{"formula": "3R-MoS2", "sg": "R3m", "case": "Cl on S's site, on the 3a site with 3 Mo neighbours at a mean 2.40 Å", "xc": "HSE", "shortest Cl–Mo separation, defect charge 0 [angstrom]": 2.46, "Δr(Cl) from the lattice site, q = 0 [angstrom]": 0.18, "shortest Cl–Mo separation, defect charge -1 [angstrom]": 2.56, "Δr(Cl) from the lattice site, q = -1 [angstrom]": 0.16}